Crystal & Method & Remark & Result \\
\hline
Co substitution at W paired with a neighbouring H adatom, free-standing 2D 2H-WS$_{2}$ & r2SCAN+rVV10 & not checked against measurements & formation energy when neutral (from hcp Co, H2 gas and bcc W) 3.57 eV \\
Nb on Mo's site beside O on S's site in free-standing monolayer 2H-MoS2 & HSE & a lower bound, as the guest's own compounds aren't counted; not checked against measurements & formation energy when neutral (Mo-rich, with Nb from bcc Nb and O from O2 gas) -3.15 eV; formation energy when neutral (S-rich, with Nb from bcc Nb and O from O2 gas) -4.61 eV \\
Mn_W+V_Se defect complex in free-standing 2H-WSe$_{2}$ single layer & HSE & a hybrid suits the metal reservoir poorly; not checked against measurements & formation energy when neutral (from α-Mn, bcc W and solid Se) 3.89 eV \\